First-principles data

At the r²SCAN level, a Zn atom (neighbours O at 1.95, 1.98, 2.04 and 2.10 Å; nearest metal Zn at 2.85 Å; 3.1 Å from the defect) at an O vacancy with one H 4.7 Å away (charge 0; as H on metal; the missing O was bonded to 1 In and 2 Zn; the metals nearest to the vacant site are In at 1.6 Å, Zn at 2.2 Å, Zn at 2.4 Å, Zn at 3.1 Å and Ga at 3.4 Å) in amorphous multicomponent oxide with In, Ga and Zn cations in a mole ratio of 1:1:2 (remark: a learned potential made the glass; it may ionize in a larger cell; this form is never the stable one in HSE06) shows a s-orbital spin population in the atom's PAW sphere of 0.001 electrons, an atomic p spin population (PAW sphere) of 0.000 electrons and a d-orbital spin population in the atom's PAW sphere of 0.000 electrons.
At the r²SCAN level, an H atom (nearest O at 0.966 and 2.48 Å; its O has Ga at 1.94 Å (which has 6 O), In at 2.28 Å (6 O)) at an O vacancy with one H 3.0 Å away (charge 0; as a hydroxyl; the missing O was bonded to 1 In and 2 Ga; the metals nearest to the vacant site are Ga at 1.4 Å, In at 1.7 Å, Ga at 1.7 Å, Ga at 3.3 Å and Ga at 3.4 Å) in amorphous multicomponent oxide with In, Ga and Zn cations in a mole ratio of 1:4:1 (remark: a learned potential made the glass; it may ionize in a larger cell) shows a s-orbital spin population in the atom's PAW sphere of 0.000 electrons.
According to r²SCAN, an O atom (neighbours In at 2.16 Å (which has 6 O), Zn at 2.21 Å (5 O), In at 2.24 Å (4 O), In at 2.25 Å (6 O); 3.24 Å from the defect) at an O vacancy holding one H (charge 0; as H on metal; the missing O was bonded to 1 In, 1 Ga and 1 Zn; nearest metals Ga at 1.7 Å, Zn at 2.2 Å, In at 2.6 Å, Zn at 3.1 Å and Zn at 3.5 Å) in low-density amorphous InGaZnO4 (5.53 g/cm³) (remark: a learned potential made the glass; this form is never the stable one in HSE06) has a s-orbital spin population in the atom's PAW sphere of 0.006 electrons and an atomic p spin population (PAW sphere) of 0.060 electrons.
At the r²SCAN level, an In atom (neighbours O at 2.11, 2.14, 2.19, 2.24, 2.27 and 2.40 Å; nearest metal Ga at 2.93 Å; 4.45 Å from the defect) at an O vacancy holding one H (charge 0; as H on metal; the missing O was bonded to 1 In and 2 Ga; nearest metals In at 2.1 Å, Ga at 2.1 Å, Ga at 2.2 Å, Ga at 3.1 Å and In at 3.4 Å) in non-crystalline In-Ga oxide of metal composition In:Ga = 1:1 (remark: a learned potential made the glass; this form is never the stable one in HSE06) shows a s-orbital spin population in the atom's PAW sphere of 0.003 electrons, an atomic p spin population (PAW sphere) of 0.002 electrons and a d-orbital spin population in the atom's PAW sphere of 0.000 electrons.
At the LAK on r2SCAN geometries level, a Zn atom (neighbours O at 1.93, 1.93 and 2.00 Å; nearest metal Ga at 2.83 Å; 2.03 Å from the defect) at an O vacancy (charge +1; the missing O was bonded to 1 Ga and 3 Zn; nearest metals Ga at 1.7 Å, Zn at 2.0 Å, Zn at 2.6 Å, Zn at 2.8 Å and Ga at 3.2 Å) in amorphous Ga-Zn oxide (Ga:Zn = 1:5) (remark: a learned potential made the glass; this form is never the stable one in HSE06) shows a s-orbital spin population in the atom's PAW sphere of 0.022 electrons, an atomic p spin population (PAW sphere) of 0.037 electrons and a d-orbital spin population in the atom's PAW sphere of 0.016 electrons.